Simulation summary

B8N7P (space group Cm) | PBE | shortest bond length from B to its first coordination sphere 1.553 Å | longest B bond length in the first coordination shell 1.833 Å
FeMoB$_{8}$ (space group C2/m) | PBE | shortest bond length from B to its first coordination sphere 1.718 Å | longest B bond length in the first coordination shell 2.030 Å